First-principles data

Calculations on In4Sc2O9 [P-3c1] with r²SCAN, averaged at 300 K yield a direction-averaged hole mass of 2.07 mₑ.